Computed values

When LaMnGe in Pmmn (magnetic moments in a 90° spiral) is calculated with HISS (remark: doubtful: it includes the strain energy of another functional's geometry), the energy relative to the ferromagnetically initialized state is -270.1 meV per Mn atom. We ran PBEsol+SOC on LiMnAu2 in Fm-3m (collinear uudd ordering) (remark: doubtful) and found that its energy relative to the ferromagnetically initialized state is 22.87 meV per Mn atom. When manganese aluminum in P4/mmm (up-up-down spin configuration) is calculated with r2SCAN (remark: doubtful), the energy relative to the ferromagnetically initialized state is 41.65 meV per Mn atom. We ran r2SCAN on Mn2CuGe in P4/mmm (collinear uudd ordering) (remark: doubtful) and found that its energy relative to the ferromagnetically initialized state is -14.71 meV per Mn atom. We ran BLYP on Mn3Pt in Pm-3n (magnetic moments in a 120° arrangement) (remark: doubtful: it includes the strain energy of another functional's geometry) and found that its energy relative to the ferromagnetically initialized state is -107.0 meV per Mn atom. When Ge2MnSe4 in C2/m (spins 120° spiral) is calculated with rev-vdW-DF2 (remark: doubtful), the energy relative to the ferromagnetically initialized state is 17.18 meV per Mn atom. We ran PBEsol on MnIr3Al2 in P-3m1 (magnetic moments in a 90° spiral) (remark: doubtful) and found that its energy relative to the ferromagnetically initialized state is 51.18 meV per Mn atom. When Mn2C in Pnnm (collinear uudd ordering) is calculated with r2SCAN (remark: doubtful), the energy relative to the ferromagnetically initialized state is 127.5 meV per Mn atom. When manganese aluminum germanide in Pmmn (collinear uudd ordering) is calculated with PBEsol (remark: doubtful), the energy relative to the ferromagnetically initialized state is 66.79 meV per Mn atom.